## Al-doped ferroelectric orthorhombic ZrO2 (Pca2_1) with 12.5% of the cations substituted, the dopants clustered on neighboring sites and charge-compensating vacancies on 3.12% of the O sites, stress-free, Zr28Al4O62 cell, single domain, axis 1 the long one and 3 along the polarization as counted from fluorite
DFT (LDA) results
remark: not checked against measurements
clamped-film piezoelectric coefficient d33,f along c: -7.31 pm/V

## wurtzite-structure GaN containing 16.7 at.% magnesium and 16.7 at.% titanium relative to total cations, (0001) film at +2% biaxial strain, one quasi-random Ga32Mg8Ti8N48 cell, single domain
DFT (r2SCAN) results
remark: the same calculation in r2SCAN+rVV10 missed its lab check
d33,f (clamped film, out-of-plane): 6.26 pm/V

## polar orthorhombic (Pca21) Hf0.5Zr0.5O2 with Sc on 9.38% of the cation sites and V on 9.38% of the cation sites, stress-free, one quasi-random Hf13Zr13Sc3V3O64 cell, single domain, axis 1 the long one and 3 along the polarization as counted from fluorite
r²SCAN+rVV10 results
remark: not checked against measurements; functionals disagree widely
clamped-film piezoelectric coefficient d33,f along c: -4.04 pm/V

## polar Pca2₁ HfO2 with cation-site fractions of 6.25% La and 6.25% V, stress-free, one quasi-random Hf28La2V2O64 cell, single domain, axis 1 the long one and 3 along the polarization as counted from fluorite
r²SCAN+rVV10 results
remark: not checked against measurements; functionals disagree widely
clamped-film piezoelectric coefficient d33,f along c: -3.76 pm/V

## polar Pca2₁ Hf0.5Zr0.5O2 with cation-site fractions of 9.38% La and 9.38% V, stress-free, one quasi-random Hf13Zr13La3V3O64 cell, single domain, axis 1 the long one and 3 along the polarization as counted from fluorite
DFT (PBEsol) results
remark: not checked against measurements; the polar phase is strongly distorted; functionals disagree widely
clamped-film piezoelectric coefficient d33,f along c: -15.03 pm/V

## Ag-substituted polar orthorhombic HfO2 with Ag on 6.25% of cation sites and 4.69% of the O sites vacant to compensate it, stress-free, one quasi-random Hf30Ag2O61 cell, single domain, axis 1 the long one and 3 along the polarization as counted from fluorite
r²SCAN+rVV10 results
remark: not checked against measurements
clamped-film piezoelectric coefficient d33,f along c: -1.94 pm/V